First-principles data

According to r²SCAN, Ag3NbSe4 [P-43m, #215] has a scattering efficiency of the strongest Raman line above 50 cm⁻¹ of 1542.9 10⁻⁹ per cm and steradian, a scattering efficiency of all the Raman lines above 50 cm⁻¹, longitudinal ones aside of 3563.4 10⁻⁹ per cm and steradian, a share of the strongest Raman line in the spectrum's area of 43 % and a highest vibration at Γ, without the longitudinal shift of 282 cm⁻¹.